DFT results

GGA-PBEsol run on trigonal TiW2CrN4 [#156], under biaxial strain of -3.6% in the (0001) plane finished: average volume per atom = 8.9 Å³ per atom
r²SCAN run on Ag5Cu3 [I4mm] finished: bulk modulus B = 118 GPa
r²SCAN run on tetragonal YbFe2Ge2 [#139], antiferromagnetic order between adjacent (110) planes (remark: doubtful) finished: average volume per atom = 16.8 Å³ per atom
r²SCAN run on tetragonal ScRu2P2 [#139] finished: average volume per atom = 14.7 Å³ per atom
HSE run on FePt2Ni [P4/mmm], +1.5% biaxial strain in the (001) plane finished: magnetic moment per atom = 1.43 μ_B/atom
HSE12 run on monoclinic Y6SiC2I6 [#12] finished: calculated VBM–CBM gap = 1.22 eV
LDA run on monoclinic W3Mo2Ru3 [#6] finished: electronic DOS in a window of about ±0.2 eV centered on the Fermi energy = 1.015 states/eV per atom
r²SCAN run on SrFe2Se4 [I4/m], +0.8% biaxial strain in the (001) plane (remark: doubtful) finished: average volume per atom = 25.0 Å³ per atom
GGA-PBEsol run on orthorhombic TlPrCdSe3 [#63] finished: mass per unit volume = 6.837 g/cm³, mean distance to the closest neighbouring atom = 2.779 Å, a = 4.278 Å, cell length b = 14.17 Å, lattice constant c = 11.13 Å, average distance from the Tl site to its 13 nearest neighbors = 3.682 Å
GGA-PBEsol run on monoclinic Fe2Co2Cu5Au3 [#8], under biaxial strain of -0.5% in the (001) plane finished: a = 7.015 Å, cell length b = 7.719 Å, lattice constant c = 5.908 Å, mass per unit volume = 12.37 g/cm³, mean distance to the closest neighbouring atom = 2.475 Å, distance from cobalt to the closest atom in its first coordination shell = 2.336 Å
rMS-RPBEl run on monoclinic InAl4BAs6 [#8] finished: ΔHf = -0.27 eV atom⁻¹
GGA-PBEsol run on tetragonal Rb3NbO8 [#121] finished: average volume per atom = 16.5 Å³ per atom
r²SCAN run on Mn4TaNbO9 [P3c1] (remark: doubtful) finished: hole effective mass (harmonic mean over directions) = 2.187 m_0
PET-OMat-S (machine-learned potential) run on WTa2Co [R-3m] finished: ΔHf = 0.26 eV atom⁻¹
HSEsol run on orthorhombic Co5Ni3Pt2 [#38], sheared by +2.25% between the [010] and [001] axes finished: magnetic moment per atom = 1.34 μ_B/atom
GGA-PBEsol run on orthorhombic InGaPSb [#17], under biaxial strain of +1% in the (001) plane finished: energy relative to the unstrained structure = 1.347 meV atom⁻¹, average in-plane stress (tensile positive) = 0.833 GPa
r²SCAN run on orthorhombic Al4N2AsSb [#25], under biaxial strain of -2% in the (100) plane finished: cell length b = 7.169 Å, lattice constant c = 5.285 Å
evGW0@PBEsol run on tetragonal KAlTe2 [#84], under biaxial strain of +1.5% in the (001) plane finished: calculated smallest direct gap = 4.102 eV
GGA-PBEsol run on tetragonal Ba2Al2O5 [#123] (remark: doubtful) finished: hole effective mass (harmonic mean over directions) = 0.960 m_0
MS-B86bl run on tetragonal W5Mn3 [#139] finished: electronic DOS in a window of about ±0.2 eV centered on the Fermi energy = 0.941 states/eV per atom, spin polarization near the Fermi level = -4.00 %, max. atomic spin moment ms = 1.473 μ_B
PET-OMat-S (machine-learned potential) run on tetragonal TiFe2Al [#123] finished: average volume per atom = 12.4 Å³ per atom
GGA-PBEsol run on orthorhombic Ag2CuSnTe4 [#39] finished: electronic DOS in a window of about ±0.4 eV centered on the Fermi energy = 0.438 states/eV per atom, ΔE relative to the I-42m configuration = -5.404 meV atom⁻¹
PET-OMat-S (machine-learned potential) run on trigonal InAlPBi [#156] (remark: without LO-TO splitting) finished: highest phonon wavenumber at q = 0 (without LO–TO splitting) = 334 cm-1
r²SCAN run on tetragonal LaLu2Co2B2O3 [#139] finished: calculated VBM–CBM gap = 0.00 eV